Computed values

a-SiOC (9 at.% C, H-free, Si₄₂C₁₀O₆₄ supercell), reaction Si-O + H2 → Si-H + H-O of one molecule with one Si-O bond, representative scissile bond of 1.63 Å, attacked Si center 4-fold coordinated by O, departing O 2-fold by Si with a bond angle of 134°
functional: PBE0-D3(BJ) on r2SCAN+rVV10 geometries
remark: the glass is a bond-switching model
calculated E_g (Γ point, unreacted cell without the molecule): 7.16 eV
calculated Γ-point electronic gap of the cell in the initial state (molecule in place, not yet reacted): 7.19 eV
calculated E_g (Γ point, TS): 6.76 eV
calculated HOMO–LUMO gap of the product cell at Γ: 7.23 eV

hydrogenated amorphous silicon carbide (a-SiC:H, 42 at.% H, Si₄₀C₄₄H₆₀ cell), reaction Si-Si + H2 → Si-H + H-Si of one molecule with one Si-Si bond, single reaction site chosen for low E_TS, 2.4 Å bond, first shell of attacked Si: 3 C and 1 Si, of leaving Si: 3 C and 1 Si, θ at the leaving atom = 96°, 101° and 118° relative to the bond
functional: r2SCAN+rVV10
remark: the glass is a bond-switching model; the highest of 2 saddles
calculated E_g (Γ point, TS): 2.84 eV

borophosphosilicate glass (Si₂₈B₆P₄O₇₅, B:P:Si = 3:2:14), reaction P=O + H2O → P(OH)-OH of one molecule with one P=O bond, at one 1.46 Å bond picked for a low product, with the attacked P bonded to 4 O, and the double bond's O to 1 P
functional: PBE0-D3(BJ) on r2SCAN+rVV10 geometries
remark: the glass is a bond-switching model
calculated E_g (Γ point, unreacted cell without the molecule): 7.78 eV
calculated Γ-point electronic gap of the cell in the initial state (molecule in place, not yet reacted): 7.60 eV
calculated E_g (Γ point, TS): 7.47 eV
calculated HOMO–LUMO gap of the product cell at Γ: 7.79 eV

low-k organosilicate glass (SiCOH) with a 2:3 CH3:Si ratio (Si₂₇C₁₈O₄₅H₅₄ supercell), reaction Si-O + CH3OH → Si-OCH3 + H-O of one molecule with one Si-O bond, representative scissile bond of 1.62 Å, attacked Si center 4-fold coordinated by O, departing O 2-fold by Si with a bond angle of 139°
functional: PBE0-D3(BJ) on r2SCAN+rVV10 geometries
remark: the glass is a bond-switching model
calculated E_g (Γ point, unreacted cell without the molecule): 7.97 eV
calculated Γ-point electronic gap of the cell in the initial state (molecule in place, not yet reacted): 7.18 eV
calculated E_g (Γ point, TS): 7.68 eV
calculated HOMO–LUMO gap of the product cell at Γ: 7.86 eV

fluorinated silicate glass (SiOF) containing 7 at.% F (Si₃₆F₈O₆₈ cell), reaction Si-O + HCl → Si-Cl + H-O of one molecule with one Si-O bond, for one representative 1.6 Å Si–O bond, attacked Si coordinated by 3 O and 1 F, leaving O by 2 Si, Si–O–Si angle 136°
functional: PBE0-D3(BJ) on r2SCAN+rVV10 geometries
remark: the glass is a bond-switching model
calculated E_g (Γ point, unreacted cell without the molecule): 8.45 eV
calculated Γ-point electronic gap of the cell in the initial state (molecule in place, not yet reacted): 8.20 eV
calculated HOMO–LUMO gap of the product cell at Γ: 8.09 eV

amorphous Si2N2O, reaction Si-O + H2 → Si-H + H-O of one molecule with one Si-O bond, at one 1.64 Å bond picked for a low transition state, with the attacked Si bonded to 1 O and 3 N, and the leaving O to 2 Si at an angle of 115° to the bond
functional: PBE0-D3(BJ) on r2SCAN+rVV10 geometries
remark: a learned potential made the glass; the attacked bond doesn't fully break
calculated E_g (Γ point, TS): 5.45 eV
calculated HOMO–LUMO gap of the product cell at Γ: 5.48 eV

amorphous AlN, reaction Al-N + H2O → Al-OH + H-N of one molecule with one Al-N bond, at one 2.04 Å bond picked for a low transition state, with the attacked Al bonded to 4 N, and the leaving N to 4 Al at angles of 87°, 114° and 116° to the bond
functional: r2SCAN+rVV10
remark: a learned potential made the glass
calculated E_g (Γ point, unreacted cell without the molecule): 2.69 eV
calculated Γ-point electronic gap of the cell in the initial state (molecule in place, not yet reacted): 2.81 eV
calculated E_g (Γ point, TS): 2.78 eV
calculated HOMO–LUMO gap of the product cell at Γ: 2.87 eV

amorphous hydrogenated silicon carbonitride (a-SiCN:H) containing 39 at.% hydrogen (Si₃₆N₂₂C₂₈H₅₄ model), reaction Si-H + CH3OH → Si-OCH3 + H2 of one molecule with one Si-H bond, for a single site chosen for its low-energy transition state, bond length 1.5 Å, the Si under attack bound to 2 H, 1 N and 1 C and the departing H to 1 Si
functional: PBE0-D3(BJ) on r2SCAN+rVV10 geometries
remark: the glass is a bond-switching model
calculated E_g (Γ point, unreacted cell without the molecule): 5.49 eV
calculated Γ-point electronic gap of the cell in the initial state (molecule in place, not yet reacted): 5.51 eV
calculated E_g (Γ point, TS): 5.46 eV
calculated HOMO–LUMO gap of the product cell at Γ: 5.51 eV

amorphous SiO2, reaction Si-O + HBr → Si-Br + H-O of one molecule with one Si-O bond, at one 1.61 Å bond picked as typical, with the attacked Si bonded to 4 O, and the leaving O to 2 Si at an angle of 158° to the bond
functional: PBE0-D3(BJ) on r2SCAN+rVV10 geometries
remark: a learned potential made the glass
calculated E_g (Γ point, unreacted cell without the molecule): 8.24 eV
calculated Γ-point electronic gap of the cell in the initial state (molecule in place, not yet reacted): 6.94 eV
calculated E_g (Γ point, TS): 6.62 eV
calculated HOMO–LUMO gap of the product cell at Γ: 7.41 eV

amorphous SiO₂ with one OH group per six Si atoms (Si₃₆O₇₅H₆ model), reaction Si-O + HCl → Si-Cl + H-O of one molecule with one Si-O bond, scission of one 1.61 Å bond chosen for its low-energy product, with 4 O around the attacked silicon and 2 Si subtending 141° at the leaving oxygen
functional: PBE0-D3(BJ) on r2SCAN+rVV10 geometries
remark: the glass is a bond-switching model
calculated E_g (Γ point, unreacted cell without the molecule): 8.18 eV
calculated Γ-point electronic gap of the cell in the initial state (molecule in place, not yet reacted): 7.48 eV
calculated E_g (Γ point, TS): 6.84 eV
calculated HOMO–LUMO gap of the product cell at Γ: 8.03 eV

HfSiO₄ glass, reaction Hf-O + HCl → Hf-Cl + H-O of one molecule with one Hf-O bond, scission of one 1.95 Å bond chosen for its low-energy product, with 6 O around the attacked hafnium and 2 Hf subtending 107° at the leaving oxygen
functional: PBE0-D3(BJ) on r2SCAN+rVV10 geometries
remark: a learned potential made the glass; the molecule splits at another bond first; the attacked bond doesn't fully break
calculated HOMO–LUMO gap of the product cell at Γ: 6.48 eV

amorphous hydrogenated silicon carbonitride (a-SiCN:H) containing 21 at.% hydrogen (Si₄₆N₃₂C₂₆H₂₈ model), reaction Si-C + HF → Si-F + H-C of one molecule with one Si-C bond, at a representative 1.91 Å Si–C bond, with the attacked Si coordinated by 2 N and 2 C, and the leaving C by 4 Si at 98°, 118° and 137° to that bond
functional: r2SCAN+rVV10
remark: the glass is a bond-switching model; this glass's gap and easiest reactions may be those of defects
calculated E_g (Γ point, unreacted cell without the molecule): 1.75 eV
calculated Γ-point electronic gap of the cell in the initial state (molecule in place, not yet reacted): 1.63 eV
calculated E_g (Γ point, TS): 1.66 eV
calculated HOMO–LUMO gap of the product cell at Γ: 1.91 eV